Calculated properties

- WO3 [Pm-3m, no. 221]: DFT (PBEsol) (remark: doubtful) ΔE relative to Pbcm 34.18 meV per atom
- AlMnHf [Amm2, no. 38]: DFT (PBE) lattice parameter along the a axis 8.355 Å, lattice parameter b 5.186 Å, length of lattice vector c 8.831 Å
- NbHfSrPbO6 [F-43m, no. 216]: WC V/N 13.6 Å3/atom
- ordered Zr0.25Ti0.75GeSi [C2, no. 5], under uniaxial strain of +1% in the [001] direction, other dimensions fixed: DFT (PBEsol) average DOS within approximately ±0.4 eV of the Fermi level 0.368 states/eV per atom, strain energy Es 1.673 meV per atom, uniaxial tensile stress (negative in compression) 3.499 GPa
- ordered Sr0.5Ca0.5S0.5Te0.5 [R3m, no. 160], [0001] axis strained uniaxially by +2%: DFT (PBE) V/N 30.4 Å3/atom
- BiTiO3 [R-3c]: DFT (PBEsol) ΔHf -2.11 eV per atom
- Ti2SeTe3 [P-3m1]: PBE+D3(BJ) ρ 6.222 g/cm³, mean nearest-neighbour (NN) spacing 2.697 Å, lattice parameter along the a axis 3.634 Å, length of lattice vector c 26.02 Å, ⟨dNN⟩ (Ti site, 6-fold coordination) 2.719 Å
- rocksalt VN [Fm-3m, no. 225]: r2SCAN meta-GGA average DOS within approximately ±0.2 eV of the Fermi level 0.821 states/eV per atom, Fermi-surface average of vF 4.392 10⁵ m/s
- CSi11 [P3m1, no. 156]: MACE-MPA-0 (machine-learned potential) V/N 18.9 Å3/atom
- Pt6GeSi2 [P31m, no. 157], under biaxial strain of +0.75% in the (0001) plane: DFT (PBEsol) (remark: doubtful: the cell's symmetry or starting geometry may have kept it from a lower structure) length of lattice vector c 3.456 Å, ρ 16.32 g/cm³, mean nearest-neighbour (NN) spacing 2.432 Å, shortest Si–neighbor distance in the first coordination shell 2.364 Å, longest Si bond length in the first coordination shell 2.364 Å, relative change in the (0001) interplanar spacing -1.040 %
- HfSi3O8 [C2/m], +2.25% shear strain between [010] and [100]: DFT (PBE) strain energy Es 2.493 meV per atom, tangential stress 3.901 GPa
- ScTlK2Br6 [Fm-3m, no. 225], at 2 gigapascals: DFT (PBEsol) hole effective mass (harmonic mean over directions) 0.497 m0